Computed values

## a-HfO2 slab with 6.7 surface OH per nm², reaction O-H* + SiMe3Cl → O-SiMe3* + HCl (SiMe3Cl = chlorotrimethylsilane), slab cell with a surface area of 1.19 nm²
r2SCAN+rVV10 results
remark: not checked against measurements; one patch of a glass that a learned potential made
reaction energy (from the separated reactants to the separated products): -0.19 eV

## the aqueous cleavage of the Si-N bond of Si(OH)2-NH in the ring Si(OH)2NH(SiH2NH)2 (a cluster model of silicon nitride) by OH⁻, 3 further explicit waters, etchant at 1 mol/L, associative path
ωB97M-V/SMD//B3LYP-D4 results
remark: this method missed its lab check; ωB97M-V's Si-N barriers are far below those from measured etch rates
Gibbs energy barrier at 25 °C (largest rise from the reactants or any minimum reached first): 53.6 kJ/mol
log10 of the Eyring rate per bond in s⁻¹ (25 °C, 1 mol/L of etchant): 3.4
log10 of the second-order Eyring rate constant per bond in L mol⁻¹ s⁻¹ (25 °C, dilute limit): 3.4